{"formula": "3-atom antimony cluster on the (111) surface of rhodium", "case": "lowest-energy 3D or upright configuration", "xc": "DFT-PBEsol", "shortest Sb-Sb distance within the cluster [Å]": 2.76, "shortest distance to a surface Rh atom [Å]": 2.56, "net Bader charge on the cluster [e]": 0.74, "net Hirshfeld spin moment on the cluster [μB]": 0.0, "adhesion energy against the free cluster frozen in this shape (positive if bound) [eV]": 6.34}
{"formula": "Sb_6 on clean TiC(100)", "case": "lowest-energy 3D or upright configuration", "xc": "r2SCAN+rVV10", "shortest Sb-Sb distance within the cluster [Å]": 2.83, "shortest distance to a surface C atom [Å]": 2.14, "net Bader charge on the cluster [e]": 0.57, "net Hirshfeld spin moment on the cluster [μB]": 0.0, "adhesion energy against the free cluster frozen in this shape (positive if bound) [eV]": 10.68}